Compound, Space group, Method, Result, experiment
Na5BiSe4, "Immm, #71", HSE06 hybrid DFT, "theoretical smallest direct band-gap energy E_g,dir 2.11 eV; theoretical E_g^SOC 1.51 eV; theoretical SOC-corrected minimum direct gap 1.71 eV", -
Rb8SnO6, "P6_3cm, #185", r²SCAN+rVV10, "theoretical smallest direct band-gap energy E_g,dir 1.62 eV; theoretical E_g^SOC 1.63 eV", -
weberite-type La3TaO7, Cmcm, HSE06 hybrid DFT, "theoretical smallest direct band-gap energy E_g,dir 5.40 eV; theoretical E_g^SOC 5.13 eV; theoretical SOC-corrected minimum direct gap 5.31 eV", band gap = 4.6 eV (orthorhombic weberite)
Bi6ZnO7(PO4)2, C2, HSE06 hybrid DFT, "theoretical smallest direct band-gap energy E_g,dir 4.06 eV; theoretical E_g^SOC 3.66 eV; theoretical SOC-corrected minimum direct gap 3.68 eV", -
Ag5BiS4, "Immm, #71", HSE06 hybrid DFT, "theoretical smallest direct band-gap energy E_g,dir 1.40 eV; theoretical E_g^SOC 0.67 eV; theoretical SOC-corrected minimum direct gap 1.11 eV", -
Sr5Pb3ZnO12, "P-62m, #189", r2SCAN meta-GGA, "theoretical smallest direct band-gap energy E_g,dir 1.87 eV; theoretical E_g^SOC 1.74 eV", -
Tl3BiI4Br2, C2, HSE06 hybrid DFT, "theoretical smallest direct band-gap energy E_g,dir 2.66 eV; theoretical E_g^SOC 1.77 eV; theoretical SOC-corrected minimum direct gap 1.78 eV", -
orthorhombic FeSi2, -, GW (G0W0@r²SCAN), "theoretical smallest direct band-gap energy E_g,dir 1.20 eV; QP renormalization factor Z_VBM 0.72; CBM quasiparticle weight Z 0.70", smallest direct gap = 0.83 eV
Sr2CdZnO2Se2, "P3m1, #156", r2SCAN meta-GGA, "theoretical smallest direct band-gap energy E_g,dir 2.12 eV", -
Sr2Cu(SeO3)2Cl2, P21/c, HSE06 hybrid DFT, "theoretical smallest direct band-gap energy E_g,dir 3.70 eV", -
NaBi2PaS6, "R3, #146", HSE06 hybrid DFT, "theoretical smallest direct band-gap energy E_g,dir 2.53 eV; theoretical E_g^SOC 1.48 eV; theoretical SOC-corrected minimum direct gap 1.55 eV", -
K2Ge3Cl8, "C2/m, #12", r²SCAN+rVV10, "theoretical smallest direct band-gap energy E_g,dir 3.39 eV", -
C2H4Cl2, "Pnma, #62", HSE06 hybrid DFT, "theoretical smallest direct band-gap energy E_g,dir 6.87 eV; theoretical E_g^SOC 6.86 eV", -
IrSi3As2, "P1, #1", HSE06 hybrid DFT, "theoretical smallest direct band-gap energy E_g,dir 1.48 eV; theoretical E_g^SOC 1.02 eV; theoretical SOC-corrected minimum direct gap 1.38 eV", -
CdTiGeO5, "C2/c, #15", r2SCAN meta-GGA, "theoretical smallest direct band-gap energy E_g,dir 2.98 eV", -
C8H19ClGaN, P-1, HSE06 hybrid DFT, "theoretical smallest direct band-gap energy E_g,dir 5.97 eV; theoretical E_g^SOC 5.97 eV", -
Na2Si3O7, "P2_1/c, #14", r2SCAN meta-GGA, "theoretical smallest direct band-gap energy E_g,dir 5.06 eV", -
RbZnFe2Br8, "C2/m, #12", HSE06 hybrid DFT, "theoretical smallest direct band-gap energy E_g,dir 0.72 eV", -
HgCdGeO4, "Cmcm, #63", HSE06 hybrid DFT, "theoretical smallest direct band-gap energy E_g,dir 2.39 eV; theoretical E_g^SOC 2.31 eV; theoretical SOC-corrected minimum direct gap 2.40 eV", -
LaZnAsSe, "R-3m, #166", HSE06 hybrid DFT, "theoretical smallest direct band-gap energy E_g,dir 0.89 eV; theoretical E_g^SOC 0.82 eV", -
RbCeGeS4, "P2_1/m, #11", HSE06 hybrid DFT, "theoretical smallest direct band-gap energy E_g,dir 3.38 eV", -
Ti3SeCl7, "P3, #143", r²SCAN+U+rVV10, "theoretical smallest direct band-gap energy E_g,dir 1.59 eV", -
BaPdSc2Se4, "Cmcm, #63", HSE06 hybrid DFT, "theoretical smallest direct band-gap energy E_g,dir 1.14 eV; theoretical E_g^SOC 1.04 eV", -
HgIn4As4Se, R3m, GW (G0W0@HSE06), "theoretical smallest direct band-gap energy E_g,dir 0.32 eV; QP renormalization factor Z_VBM 0.74; CBM quasiparticle weight Z 0.76", -
Ba2MgC6O6N6, "R-3, #148", HSE06 hybrid DFT, "theoretical smallest direct band-gap energy E_g,dir 5.70 eV; theoretical E_g^SOC 5.70 eV", -
C8H15ClN2O, P-1, HSE06 hybrid DFT, "theoretical smallest direct band-gap energy E_g,dir 5.42 eV; theoretical E_g^SOC 5.36 eV", -
CePtBi, "F-43m, #216", HSE06 hybrid DFT, "theoretical smallest direct band-gap energy E_g,dir 0.05 eV", -
K2Tl(HF2)F4, "P-1, #2", HSE06 hybrid DFT, "theoretical smallest direct band-gap energy E_g,dir 5.12 eV; theoretical E_g^SOC 4.84 eV; theoretical SOC-corrected minimum direct gap 5.11 eV", -
Ca3SbP, "Pnma, #62", HSE06 hybrid DFT, "theoretical smallest direct band-gap energy E_g,dir 1.74 eV; theoretical E_g^SOC 1.66 eV; theoretical SOC-corrected minimum direct gap 1.66 eV", -
Li2MnI5, "Cm, #8", HSE06 hybrid DFT, "theoretical smallest direct band-gap energy E_g,dir 0.65 eV", -
LaWO4Cl, Pnma, HSE06 hybrid DFT, "theoretical smallest direct band-gap energy E_g,dir 4.73 eV; theoretical E_g^SOC 4.70 eV; theoretical SOC-corrected minimum direct gap 4.70 eV", -
CeHBrCl, P-6m2, HSE06 hybrid DFT, "theoretical smallest direct band-gap energy E_g,dir 4.10 eV", -